First-principles data

a-InGaZnO4 cooled at a rate of 270 × 10¹² K/s, O atom (bonded to 2 In, 1 Ga and 1 Zn; 2.55 Å from the defect) at an O vacancy (charge +2; the missing O was bonded to 1 In, 2 Ga and 1 Zn; nearest metals Ga at 2.1 Å, In at 2.2 Å, Ga at 2.3 Å, Zn at 2.4 Å and Ga at 3.6 Å) / LAK on r²SCAN geometries (remark: such values missed their lab check; a learned potential made the glass) / quadrupole coupling C_Q of ¹⁷O: 1.51 MHz